Computed values

With HSE06 hybrid DFT, we obtain for PPtSi [P2<sub>1</sub>] a calculated band gap of 0.5 eV.
With r2SCAN meta-GGA, we obtain for AuGa<sub>3</sub>La<sub>2</sub> [Fmmm] a reflectance (450 nm) of 44 %, a reflectance (550 nm) of 45 %, a reflectance (633 nm) of 44 % and a reflectance (650 nm) of 45 %.